First-principles data

Crystal & Space group & Method & Atomic volume [A^3/atom] \\
\hline
AuPd₆Zr & P4/mmm, #123 & r2SCAN & 15.8 \\